* Co(0001) with Si in a quarter of its top layer: RPBE (remark: the added element's arrangement is assumed) E_d − E_F (outermost-layer Co atoms) -1.38 eV